| crystal | method | remark | result |
|---|---|---|---|
| 34.2In2O3-38.9SnO2-16.1ZnO-10.7GeO2 glass (mol%) | r²SCAN+rVV10 | a learned potential made the glass | specific heat capacity in the harmonic approximation at 500 K 0.445 J/(g K); specific heat capacity in the harmonic approximation at 600 K 0.459 J/(g K) |
| glassy aluminum lithium silicon oxide (Al0.59Li0.34Si0.07O1.195) | r²SCAN+rVV10 | a learned potential made the glass | specific heat capacity in the harmonic approximation at 500 K 1.16 J/(g K); specific heat capacity in the harmonic approximation at 600 K 1.22 J/(g K) |
| melt-quenched amorphous Co-Fe-B (39 at.% Fe and 19 at.% B, balance Co) | r2SCAN | a learned potential made the glass | specific heat capacity in the harmonic approximation at 100 K 0.226 J/(g K); specific heat capacity in the harmonic approximation at 150 K 0.325 J/(g K); specific heat capacity in the harmonic approximation at 200 K 0.384 J/(g K); specific heat capacity in the harmonic approximation at 250 K 0.421 J/(g K); specific heat capacity in the harmonic approximation at 300 K 0.445 J/(g K); specific heat capacity in the harmonic approximation at 400 K 0.472 J/(g K) |
| glassy SiZrBON (30.3 at.% Si, 5.9 at.% Zr, 3.2 at.% B, 27.3 at.% O and 33.3 at.% N) | r²SCAN+rVV10 | a learned potential made the glass | specific heat capacity in the harmonic approximation at 100 K 0.189 J/(g K); specific heat capacity in the harmonic approximation at 150 K 0.321 J/(g K); specific heat capacity in the harmonic approximation at 200 K 0.438 J/(g K); specific heat capacity in the harmonic approximation at 250 K 0.540 J/(g K); specific heat capacity in the harmonic approximation at 300 K 0.625 J/(g K); specific heat capacity in the harmonic approximation at 400 K 0.752 J/(g K) |
| melt-quenched amorphous Fe-B-P-Zr (19 at.% B, 18 at.% P and 8 at.% Zr, balance Fe) | r2SCAN | a learned potential made the glass | specific heat capacity in the harmonic approximation at 500 K 0.509 J/(g K); specific heat capacity in the harmonic approximation at 600 K 0.519 J/(g K) |
| melt-quenched amorphous Zr-Zn-Co (40 at.% Zn and 5 at.% Co, balance Zr) | r2SCAN | a learned potential made the glass | specific heat capacity in the harmonic approximation at 100 K 0.222 J/(g K); specific heat capacity in the harmonic approximation at 150 K 0.266 J/(g K); specific heat capacity in the harmonic approximation at 200 K 0.285 J/(g K); specific heat capacity in the harmonic approximation at 250 K 0.295 J/(g K); specific heat capacity in the harmonic approximation at 300 K 0.301 J/(g K); specific heat capacity in the harmonic approximation at 400 K 0.306 J/(g K) |
| amorphous B52H23N15Si10 at 2.345 g/cm³ | r²SCAN+rVV10 | a learned potential made the glass | specific heat capacity in the harmonic approximation at 100 K 0.181 J/(g K); specific heat capacity in the harmonic approximation at 150 K 0.378 J/(g K); specific heat capacity in the harmonic approximation at 200 K 0.593 J/(g K); specific heat capacity in the harmonic approximation at 250 K 0.804 J/(g K); specific heat capacity in the harmonic approximation at 300 K 0.996 J/(g K); specific heat capacity in the harmonic approximation at 400 K 1.31 J/(g K) |
| glassy C:H (5 at.% H, 3.084 g/cm3) | r²SCAN+rVV10 | a learned potential made the glass; the glass is under strong stress | specific heat capacity in the harmonic approximation at 100 K 0.0518 J/(g K); specific heat capacity in the harmonic approximation at 150 K 0.155 J/(g K); specific heat capacity in the harmonic approximation at 200 K 0.300 J/(g K); specific heat capacity in the harmonic approximation at 250 K 0.469 J/(g K); specific heat capacity in the harmonic approximation at 300 K 0.644 J/(g K); specific heat capacity in the harmonic approximation at 400 K 0.967 J/(g K) |